First-principles data

When the reaction O-Ni(acac)* + N2H4 → O-Ni(NHNH2)* + Hacac (co-reactant's ligand exchange; following O-H* + Ni(acac)2 → O-Ni(acac)* + Hacac; the grafted Ni is bonded to one O and one OH of the surface) on OH-terminated α-cristobalite SiO2(101), 4.9 single SiOH/nm² (1.63 nm² supercell) is calculated with transition-state theory on HSE06-D3(BJ)//r2SCAN+rVV10 (remark: r2SCAN+rVV10 missed its lab check on barriers; a spin crossing wasn't calculated; the products lie above the transition state), the log10 of the rate of crossing the barrier in s⁻¹ (from the gas at 1 Torr, per free site, 100 °C) is -2.4, the log10 of the rate of crossing the barrier in s⁻¹ (from the gas at 1 Torr, per free site, 200 °C) is -1.8, the log10 of the rate of crossing the barrier in s⁻¹ (from the gas at 1 Torr, per free site, 300 °C) is -1.3, the log10 of the rate of crossing the barrier in s⁻¹ (from the gas at 1 Torr, per free site, 400 °C) is -1.0, the log10 of the rate constant of crossing the barrier in s⁻¹ (from the adsorbed state, 100 °C) is -0.6 and the log10 of the rate constant of crossing the barrier in s⁻¹ (from the adsorbed state, 200 °C) is 2.3.
We ran transition-state theory on RPBE//r2SCAN+rVV10 on the reaction GeH4(g) + H* → GeH3* + H2(g) (exchange with a surface group; the molecule's Ge atom gives one of its own H atoms to the leaving group, and takes the surface's) at a surface Ge atom on H-passivated Ge(111) (1.25 nm² supercell) (remark: not checked against measurements) and found that its log10 of the rate of crossing the barrier in s⁻¹ (from the gas at 1 Torr, per free site, 300 °C) is -13.1, its log10 of the rate of crossing the barrier in s⁻¹ (from the gas at 1 Torr, per free site, 400 °C) is -10.4 and its log10 of the rate of crossing the barrier in s⁻¹ (from the gas at 1 Torr, per free site, 500 °C) is -8.3.